H-capped 4H-SiC(000-1) with 6.1 H per nm² swapped for F (one H on every top C before exchange), reaction H(surface) + HF(g) → F(surface) + H2(g), cell area 0.98 nm² by HSE06//r2SCAN+rVV10 (remark: r2SCAN+rVV10 missed its lab check on metals; a rebuilt layer, which a real surface needn't reach; on the hexagonally stacked one of this polytype's two terraces) -> mean reaction energy (from zero up to this coverage) 0.75 eV, mean reaction energy (from 3.1 per nm² up to this coverage) -0.11 eV
initially bare cubic TaN(100), after adsorbing 5.2 O per nm², reaction O(g) → O(surface), 0.77 nm² cell by r2SCAN+rVV10 (remark: not checked against measurements; a rebuilt layer, which a real surface needn't reach; the starting surface has a lower form) -> mean reaction energy (from zero up to this coverage) -7.21 eV
6.5 Cl atoms nm⁻² on initially bare Si0.5Ge0.5(100) with p(2×2) buckled dimers, reaction 1/2 Cl2(g) → Cl(surface), cell area 1.23 nm² by r2SCAN+rVV10 (remark: this method missed its lab check on metals; one random arrangement of the alloy) -> mean reaction energy (from zero up to this coverage) -2.53 eV, mean reaction energy (from 4.9 per nm² up to this coverage) -2.47 eV
GaAs(110) + 26.6 O/nm² (adsorbed on the bare surface), reaction H2O(g) → O(surface) + H2(g), cell area 1.35 nm² by RPBE//r2SCAN+rVV10 (remark: r2SCAN+rVV10 missed its lab check on metals; a rebuilt layer, which a real surface needn't reach) -> mean reaction energy (from zero up to this coverage) 0.40 eV
initially bare (110)-oriented rutile SnO2 after replacement of 2.3 × 10¹⁴ O atoms/cm² with 2 F per atom removed, reaction O(surface) + F2(g) → 2 F(surface) + 1/2 O2(g), cell area 1.29 nm² by r2SCAN+rVV10 (remark: not checked against measurements; sensitive to the slab's thickness) -> mean reaction energy (from zero up to this coverage) -5.29 eV
OH-terminated Si(111) face (OH:Si = 1:1 in the top layer) after 0.9 OH per nm² are replaced by F, reaction OH(surface) + HF(g) → F(surface) + H2O(g), cell area 1.15 nm² by r2SCAN+rVV10 (remark: this method missed its lab check on metals) -> mean reaction energy (from zero up to this coverage) -0.32 eV
GaN(0001), with three F for every four top Ga atoms, after replacing 1.9 N per nm² by 3 F each, reaction N(surface) + 3 HF(g) → 3 F(surface) + NH3(g), 1.05 nm² cell by HSE06//r2SCAN+rVV10 (remark: not checked against measurements; the polar slab has an unscreened field) -> mean reaction energy (from zero up to this coverage) -2.12 eV, mean reaction energy (from 1.0 per nm² up to this coverage) -1.86 eV
initially clean α-Al2O3(1-102) surface after adsorption of 4.1 HF molecules per nm², reaction HF(g) → HF(surface, split or whole), cell area 1.22 nm² by RPA@PBEsol//r2SCAN+rVV10 (remark: not checked against measurements) -> mean reaction energy (from zero up to this coverage) -2.11 eV
clean (100) surface of MgO following HBr adsorption to a coverage of 2.8 molecules/nm², reaction HBr(g) → HBr(surface, split or whole), cell area 1.41 nm² by RPBE//r2SCAN+rVV10 (remark: not checked against measurements; a rebuilt layer, which a real surface needn't reach) -> mean reaction energy (from 0.7 per nm² up to this coverage) -0.88 eV
F/Cu(100) with 7.9 F atoms nm⁻² adsorbed on the originally clean surface, reaction 1/2 F2(g) → F(surface), cell area 1.01 nm² by rev-vdW-DF2//r2SCAN+rVV10 (remark: r2SCAN+rVV10 missed its lab check) -> mean reaction energy (from zero up to this coverage) -2.90 eV, mean reaction energy (from 3.9 per nm² up to this coverage) -2.85 eV
HBr/SiO2(0001) (α-quartz, 3.5 molecules nm⁻² adsorbed on the clean siloxane-bridged surface), reaction HBr(g) → HBr(surface, split or whole), cell area 1.44 nm² by rev-vdW-DF2//r2SCAN+rVV10 (remark: not checked against measurements; a rebuilt layer, which a real surface needn't reach) -> mean reaction energy (from 2.8 per nm² up to this coverage) -0.83 eV
rearranged bare-surface C54-TiSi2(001) with 11.5 N atoms per nm² adsorbed, reaction N(g) → N(surface), cell area 1.57 nm² by RPBE//r2SCAN+rVV10 (remark: not checked against measurements; a rebuilt layer, which a real surface needn't reach) -> mean reaction energy (from zero up to this coverage) -6.07 eV